First-principles data

Crystal & Symmetry & Case & Method & Remark & Result \\
\hline
ordered Cd0.5Zn0.5O & No. 156 & +2.25% biaxial strain parallel to (0001) & DFT-PBE & - & E(ε) − E(0) 5.872 meV/atom; mean in-plane stress (negative in compression) 2.917 GPa \\
MnP-type PtSi & - & +2% strain applied along the [010] axis & MACE-MPA-0 (machine-learned potential) & - & E(ε) − E(0) 2.596 meV/atom; σ_uniaxial (tensile > 0) 2.689 GPa \\
ScInGa2O6 & No. 146 & +1.5% biaxial strain parallel to (0001) & DFT-PBE & - & E(ε) − E(0) 5.342 meV/atom; mean in-plane stress (negative in compression) 5.199 GPa \\
MgGeN2 & No. 160 & +1% biaxial strain parallel to (0001) & LAK & - & E(ε) − E(0) 2.592 meV/atom; mean in-plane stress (negative in compression) 3.457 GPa \\
AuTe2I & No. 51 & -1% biaxial strain parallel to (001) & SevenNet-l3i5 (machine-learned potential) & - & E(ε) − E(0) 0.550 meV/atom; mean in-plane stress (negative in compression) -0.266 GPa \\
PtNi3Si4 & No. 26 & +2% axial strain along [100] at fixed cross-section & DFT-PBE & doubtful & E(ε) − E(0) 3.451 meV/atom \\
GaBS2 & No. 187 & +2.4% biaxial strain parallel to (0001) & DFT (LDA) & - & E(ε) − E(0) 12.22 meV/atom; mean in-plane stress (negative in compression) 5.032 GPa \\
GeSi5 & No. 12 & +2% axial strain along [010] at fixed cross-section & PET-OMAD-S (machine-learned potential) & - & E(ε) − E(0) 3.806 meV/atom; σ_uniaxial (tensile > 0) 2.951 GPa \\
CdSnSiGeO7 & No. 1 & +2% biaxial strain parallel to (001) & SevenNet-0+D3(BJ) (machine-learned potential) & - & E(ε) − E(0) 6.022 meV/atom; mean in-plane stress (negative in compression) 3.744 GPa \\
PbSbAsO6 & No. 149 & -1% biaxial strain parallel to (0001) & WC & - & E(ε) − E(0) 2.507 meV/atom; mean in-plane stress (negative in compression) -2.860 GPa \\
pre-perovskite PbTiO3 & No. 87 & under biaxial strain of +3% in the (001) plane, other dimensions fixed & CHGNet 0.3.0 (machine-learned potential) & - & E(ε) − E(0) 5.331 meV/atom; mean in-plane stress (negative in compression) 1.618 GPa \\
NaBiS2 & No. 166 & -0.8% biaxial strain parallel to (0001) & DFT-PBEsol & - & E(ε) − E(0) 1.022 meV/atom; mean in-plane stress (negative in compression) -0.792 GPa \\
WSeS & No. 8 & +1% biaxial strain parallel to (001) & GFN1-xTB (tight binding) & - & E(ε) − E(0) 2.418 meV/atom; mean in-plane stress (negative in compression) 2.137 GPa \\
K2TiF6 & No. 164 & [11-20], [1-100] shear strain component = +4.5% & DFT-r2SCAN & - & E(ε) − E(0) 1.900 meV/atom; shear stress 0.944 GPa \\
fluorite-type CoSi2 & Fm-3m & +3% uniaxial strain along [111] & PET-OMat-S (machine-learned potential) & - & E(ε) − E(0) 6.030 meV/atom; σ_uniaxial (tensile > 0) 4.440 GPa \\
FeIr2Ni4Ge & No. 123 & -1.5% biaxial strain parallel to (100) & MACE-MPA-0 (machine-learned potential) & - & E(ε) − E(0) 6.665 meV/atom; mean in-plane stress (negative in compression) -5.824 GPa \\
InGa2Al2As5 & No. 119 & under biaxial strain of +3% in the (001) plane, other dimensions fixed & DFT-PBEsol & - & E(ε) − E(0) 18.11 meV/atom; mean in-plane stress (negative in compression) 3.982 GPa \\
TlAlH4 & I4/mcm & +3% biaxial strain in the (001) plane & PW91 & - & E(ε) − E(0) 3.226 meV/atom; mean in-plane stress (negative in compression) 1.637 GPa \\
Li4InVO6 & No. 8 & -0.5% biaxial strain parallel to (001) & DFT-PBEsol & - & E(ε) − E(0) 0.231 meV/atom; mean in-plane stress (negative in compression) -0.449 GPa \\
Y2GeSiO7 & No. 8 & -1.5% strain applied along the [001] axis & SevenNet-l3i5+D3(BJ) (machine-learned potential) & - & E(ε) − E(0) 0.983 meV/atom; σ_uniaxial (tensile > 0) -1.528 GPa \\
Rb2Pd3Se4 & No. 70 & +2% strain applied along the [010] axis & PET-MAD-S 1.6 (machine-learned potential) & - & E(ε) − E(0) 0.779 meV/atom; σ_uniaxial (tensile > 0) 0.443 GPa \\
CuO & No. 131 & -2.25% biaxial strain parallel to (001) & MACE-MPA-0 (machine-learned potential) & - & E(ε) − E(0) 6.223 meV/atom; mean in-plane stress (negative in compression) -4.037 GPa \\
BiSbSTe2 & No. 6 & under biaxial strain of +2.25% in the (001) plane, other dimensions fixed & DFT-PBEsol & - & E(ε) − E(0) 7.976 meV/atom; mean in-plane stress (negative in compression) 1.787 GPa \\
Na2SrGeS4 & I-42m & -3% uniaxial strain along [001] & MACE-MPA-0 (machine-learned potential) & - & E(ε) − E(0) 3.608 meV/atom; σ_uniaxial (tensile > 0) -1.612 GPa \\
Pb2ZrHfO6 & No. 99 & +1% biaxial strain parallel to (001) & MACE-MPA-0 (machine-learned potential) & - & E(ε) − E(0) 2.027 meV/atom; mean in-plane stress (negative in compression) 2.193 GPa \\
ordered Zr0.5Ti0.5Si & No. 26 & +2% axial strain along [100] at fixed cross-section & CHGNet 0.3.0 (machine-learned potential) & - & E(ε) − E(0) 3.427 meV/atom; σ_uniaxial (tensile > 0) 3.389 GPa \\
TiCrCo2Sb2 & No. 160 & +1% strain applied along the [11-20] axis & SevenNet-0 (machine-learned potential) & - & E(ε) − E(0) 0.470 meV/atom; σ_uniaxial (tensile > 0) 0.897 GPa \\
tetragonal BaTiO3 & - & -1% biaxial strain parallel to (001) & DFT-r2SCAN & - & E(ε) − E(0) 2.433 meV/atom; mean in-plane stress (negative in compression) -2.874 GPa \\
rock-salt YSe & No. 225 & +1.2% biaxial strain parallel to (001) & MACE-MPA-0 (machine-learned potential) & - & E(ε) − E(0) 4.150 meV/atom; mean in-plane stress (negative in compression) 2.220 GPa \\
SnSi5Ge6 & No. 156 & under biaxial strain of +3% in the (0001) plane, other dimensions fixed & GFN1-xTB (tight binding) & - & E(ε) − E(0) 20.26 meV/atom; mean in-plane stress (negative in compression) 4.084 GPa \\
In3GaTe2Se2 & C2 & +2.25% biaxial strain in the (010) plane, other dimensions held & DFT-PBEsol & - & E(ε) − E(0) 5.725 meV/atom; mean in-plane stress (negative in compression) 1.428 GPa \\
CuAu-I Ga0.5Al0.5As & - & -2% biaxial strain parallel to (001) & DFT-PBE & - & E(ε) − E(0) 6.715 meV/atom; mean in-plane stress (negative in compression) -2.290 GPa \\